Computed values

formula; symmetry; system; method; remark; enthalpy relative to the R3m structure [meV/atom]
WS2; P6_3/mmc; under 3 GPa; r2SCAN+rVV10; doubtful: it includes the strain energy of another functional's geometry; -0.74
ZnSiN2; P2_1/c; under 5 GPa; PET-OMat-S (machine-learned potential); -; -206.7